Computed values

TiMn5Sn2 (Amm2, #38), (100) in-plane biaxial strain of +1.5% by GGA-PBE (remark: doubtful) → DOS within ~0.2 eV of EF 0.799 states/eV per atom, degree of spin polarisation around EF -13.64 %, maximum site-projected spin moment 2.293 Bohr magnetons, E_strained − E_unstrained 4.536 meV per atom, average in-plane stress (tensile positive) 3.305 GPa
C40 TaSi2 by PW91 (remark: doubtful) → DOS within ~0.2 eV of EF 0.363 states/eV per atom
FeSbTe4 (P2/m, #10), +1.8% [010]/[001] shear strain by LDA → DOS within ~0.2 eV of EF 0.621 states/eV per atom
Ti5Al2C3 (R-3m, #166), (0001) in-plane biaxial strain of +3% by LDA → DOS within ~0.2 eV of EF 0.310 states/eV per atom, average in-plane stress (tensile positive) 10.94 GPa
NbSi3C3Sn (P3m1) by LDA → DOS within ~0.2 eV of EF 0.459 states/eV per atom
La2RuAlO6 (I4/m, #87), (001) in-plane biaxial strain of +0.75% by GGA-PBE → DOS within ~0.2 eV of EF 0.419 states/eV per atom, degree of spin polarisation around EF -89.17 %, maximum site-projected spin moment 0.753 Bohr magnetons
WVS4 (P-6m2), -1.5% biaxial strain in the (10-10) plane by PBE+D3(BJ) → DOS within ~0.2 eV of EF 0.342 states/eV per atom, degree of spin polarisation around EF -33.48 %, maximum site-projected spin moment 0.549 Bohr magnetons, E_strained − E_unstrained 3.645 meV per atom, average in-plane stress (tensile positive) -2.395 GPa
Ag3Zn3SnGe (Pm, #6), in the Pd3Zn3SnGe lattice by GGA-PBEsol → DOS within ~0.2 eV of EF 0.305 states/eV per atom
Sn2NbTiO6 (I4mm, #107), (001) in-plane biaxial strain of +3% by LAK → DOS within ~0.2 eV of EF 0.325 states/eV per atom
Mn2CdZn (P4/mmm) by RPBE → DOS within ~0.2 eV of EF 0.819 states/eV per atom, mean Fermi velocity ⟨vF⟩ 3.287 10⁵ m/s, degree of spin polarisation around EF -60.66 %, maximum site-projected spin moment 3.288 Bohr magnetons
NiCu (P-6m2, #187) by GGA-PBEsol (remark: doubtful) → DOS within ~0.2 eV of EF 1.250 states/eV per atom
BaFe2P2Br2 (C2/m, #12) by GGA-PBEsol (remark: doubtful) → DOS within ~0.2 eV of EF 0.369 states/eV per atom, degree of spin polarisation around EF 21.87 %
PbSiPAs (R3m, #160), P = 8 GPa by rev-vdW-DF2 (remark: doubtful) → DOS within ~0.2 eV of EF 0.273 states/eV per atom
Ta3Ag3Sn2 (P4mm, #99), in the Zr3Ag3Sn2 lattice by GGA-PBE → DOS within ~0.2 eV of EF 0.899 states/eV per atom
TaGe (P63/mmc, #194) by GGA-PBEsol (remark: doubtful) → DOS within ~0.2 eV of EF 0.507 states/eV per atom
Nb2CrN3 (Immm, #71), P = 3 GPa by GGA-PBEsol → DOS within ~0.2 eV of EF 0.559 states/eV per atom, degree of spin polarisation around EF 39.75 %, maximum site-projected spin moment 2.383 Bohr magnetons